Computed values

yttrium gallium oxide (YGa3O6) [R3, #146]; PET-OMAD-S (machine-learned potential); bulk modulus 172 GPa
Zr4MgSiC2 [P-6m2, #187]; DFT-r2SCAN; enthalpy of formation -0.71 eV/atom
potassium sodium bismuth bromide (KNa2BiBr6) [R3, #146], +0.8% biaxial strain in the (0001) plane; DFT-HSE06; computed smallest direct gap 4.552 eV; strain energy 0.327 meV per atom; avg. in-plane stress (+ = tension) 0.184 GPa
Nb-Pd-Pt compound NbPdPt [I4mm, #107]; r2SCAN+rVV10; enthalpy of formation -0.60 eV/atom
wurtzite CdTe [P63mc], +1.5% biaxial strain in the (11-20) plane; PET-OMat-S (machine-learned potential); strain energy 2.741 meV per atom; avg. in-plane stress (+ = tension) 0.809 GPa
B3GaP4 [P3m1, #156]; MACE-MPA-0 (machine-learned potential) (remark: without LO-TO splitting); ω_max(Γ) 614 1/cm
calcium silver zinc silicide (CaAgZnSi2) [I-4m2, #119], +3% biaxial strain in the (001) plane, other dimensions held; DFT-HSE06 (remark: without LO-TO splitting); ω_max(Γ) 438 1/cm
Al-Y-Sn compound AlYSn2 [I4/mmm, #139]; DFT-r2SCAN; electronic DOS in a window of about ±0.2 eV centered on the Fermi energy 0.364 states/eV per atom; mean Fermi speed 8.361 10⁵ m/s; direction-averaged Drude plasma frequency 5.702 eV; basal-plane Drude plasma energy ħω_p 6.068 eV; c-axis unscreened plasma energy 4.889 eV; directionally averaged resistivity–mean free path product 14.40 10⁻¹⁶ Ω m²
ilmenite-type nickel titanate, -1.5% uniaxial strain along [0001], other dimensions held; DFT-HSE06 (remark: not the ground state); computed electronic band gap 4.05 eV
BaMgAsBr [P4/nmm]; PBE0-1/3; computed electronic band gap 3.00 eV
indium gallium selenide (InGaSe2) [R3m, #160]; r2SCAN+D3(BJ); volume 26.9 Å^3/atom
Y-Ti-Ir compound YTiIr2 [P4/mmm, #123]; DFT-PBEsol; directionally averaged resistivity–mean free path product 10.43 10⁻¹⁶ Ω m²; (ρλ)_ab 12.83 10⁻¹⁶ Ω m²; c-axis resistivity–mean free path product 7.593 10⁻¹⁶ Ω m²; Poisson's ratio (Voigt–Reuss–Hill average) 0.323; longitudinal wave speed c_L in a polycrystal 4.667 km/s; v_t (polycrystal) 2.385 km/s
Mg4La [I4/m]; DFT (LDA); volume 24.5 Å^3/atom
Zr-Cu-Al-Sn compound Zr3CuAl3Sn2 [P-62m, #189]; OFR2 (remark: doubtful: it includes the strain energy of another functional's geometry); enthalpy of formation -0.45 eV/atom
Zn2STe [R3m, #160], +5.4% shear strain between [0001] and [1-100]; DFT-HSE06; computed electronic band gap 1.23 eV [lab value: unstrained ZnS0.5Te0.5 (alloy): band gap = 2.36 eV]
tin lead sulfide (SnPbS2) [Pm, #6]; r2SCAN+rVV10 (remark: doubtful: the cells may differ in a second way, such as a distortion that only some of them made, so their differences needn't come from the stated change); ⟨d⟩ from the Pb site to its 3 NNs 2.860 angstrom
Hf-W-Pd compound Hf2WPd [P4/mmm, #123], +1.5% uniaxial strain along [110]; DFT-PBEsol; electronic DOS in a window of about ±0.2 eV centered on the Fermi energy 0.678 states/eV per atom; mean Fermi speed 4.347 10⁵ m/s; strain energy 2.619 meV per atom; uniaxial stress (tension positive) 3.035 GPa
Li2MnSnSe4 [I-4], +3% biaxial strain in the (001) plane; DFT-HSE06; computed electronic band gap 2.53 eV [lab value: unstrained Li2MnSnSe4 (orthorhombic): band gap = 2.03 eV]
magnesium sulfide (MgS2) [Pnnm, #58]; DFT-r2SCAN; bulk modulus 66 GPa
PbSc2GeO6 [R3, #146], on the lattice of PbSc2SnO6; HISS; computed smallest direct gap 4.062 eV
InGa2PAs2 [P3m1]; DFT-r2SCAN (remark: without LO-TO splitting); ω_max(Γ) 355 1/cm
TaIr2 [P2/m]; DFT-HSE06; electronic DOS in a window of about ±0.4 eV centered on the Fermi energy 0.322 states/eV per atom
Mo-Pd compound MoPd5 [Cmmm, #65]; MACE-MPA-0 (machine-learned potential); enthalpy of formation -0.07 eV/atom
MgZnTe2 [P-4m2]; DD-r2SCANH; computed smallest direct gap 2.847 eV
Pt3Au2 [R-3m], +3% shear strain between [11-20] and [0001]; MACE-MPA-0 (machine-learned potential); strain energy 1.326 meV per atom; tangential stress 0.858 GPa
calcium magnesium tin nitride (CaMg3SnN4) [Cm, #8]; DFT (LDA) (remark: doubtful: it includes the strain energy of another functional's geometry); enthalpy of formation -0.84 eV/atom
barium vanadium nickel phosphide (BaVNiP2) [I-4m2, #119], +1.6% biaxial strain in the (110) plane, other dimensions held; DFT-PBEsol (remark: without LO-TO splitting); ω_max(Γ) 408 1/cm
iron platinum fluoride (FePtF6) [R-3, #148]; DFT-r2SCAN; electronic DOS in a window of about ±0.2 eV centered on the Fermi energy 0.292 states/eV per atom; spin polarisation of the electronic states near the Fermi level -100 %; largest atomic spin magnetic moment 3.939 μB
CsSbF6 (cesium hexafluoroantimonate) [Fm-3m, #225]; DD-PBE0; computed smallest direct gap 13.36 eV
sodium lithium silver carbide (Na2LiAg3C6) [R32, #155]; DFT-PBEsol; bulk modulus 33 GPa
TaAgPd [Ama2]; SevenNet-0 (machine-learned potential); Voigt–Reuss–Hill shear modulus 32.39 GPa; E_Hill 90.86 GPa; frequency of the highest optical mode at Γ in the computed cell 190.5 1/cm; ΔH_mix relative to TaPd2 (Cmcm) and TaAg2 (Cmcm) 7.950 meV per atom; Poisson's ratio (Voigt–Reuss–Hill average) 0.403; longitudinal wave speed c_L in a polycrystal 3.906 km/s
Ca-Zn-Ga compound CaZnGa3 [I-4m2, #119]; MS2; computed electronic band gap 0.00 eV